Calculated properties

Formula; Space group; Case; Theory; Remark; Surface energy per unit area [J/m²]
magnesium silicide (Mg5Si3); I4/mcm; (213)-oriented surface; GGA-PBEsol; -; 0.85
Y4Ni3ZrO14; Pmna; (011) surface, no spin; r2SCAN+U; may be polar; 1.32
(NO)F·4HF; Cc; (12-1) surface; r2SCAN+rVV10; -; 0.20
NaTiS2; P63/mmc; (10-12) surface; r2SCAN meta-GGA; -; 0.51
Ag2CdSiTe3S(001); Cm; -; r2SCAN+rVV10; may be polar; 0.73
Li6Mg2CdSi3Te12(105); I-4; -; r2SCAN meta-GGA; may be polar; 0.39
platinum boride (PtB); P-3m1; (0001)-oriented surface; r2SCAN meta-GGA; -; 2.31
kesterite Cu2ZnSiS4(112); I-4; -; r2SCAN meta-GGA; -; 0.65
WBSe3(0001); P3m1; -; r2SCAN+rVV10; -; 0.17
manganese iron nickel boride (MnFeNi2B4); Pmm2; (112)-oriented surface; r2SCAN meta-GGA; -; 2.26
hafnium niobium telluride (Hf4NbTe2); I4/mmm; (001)-oriented surface; r2SCAN+rVV10; -; 0.23
intermetallic Ni4Pt(231); I4/m; -; r2SCAN meta-GGA; -; 2.20
nickel tantalum vanadium oxide (NiTaVO6); C2/m; (021)-oriented surface; r2SCAN meta-GGA; perhaps lowered by a distortion; 0.93
strontium lead telluride (Sr3PbTe4); Pm-3m; (210)-oriented surface; r2SCAN+rVV10; -; 0.57
TlGeTe2(310); I4/mcm; -; r2SCAN+rVV10; -; 0.38
tungsten phosphide (WP); P-6m2; (20-21)-oriented surface; r2SCAN meta-GGA; -; 2.20
GeSb2Te4; R3m; (10-17) surface; r2SCAN+rVV10; may be polar; 0.40
tungsten oxide (WO3); P31m; (10-10)-oriented surface; r2SCAN meta-GGA; -; 0.48
Ba3AlO4F; I4/mcm; (112) surface; r2SCAN meta-GGA; -; 0.67
InAl4N5; P21; (20-1) surface; r2SCAN+rVV10; -; 2.35
LiCuFeSnS4(100); Pm; -; r2SCAN meta-GGA; -; 0.25
nickel phosphide (NiP); Fm-3m; (310)-oriented surface, spin polarisation off; r2SCAN meta-GGA; perhaps lowered by a distortion; 0.71
Lu3HfPt4Sn4; I-42m; (102) surface; r2SCAN meta-GGA; -; 1.42
Sr3Bi2O; Pbam; (120) surface; r2SCAN+rVV10; -; 0.66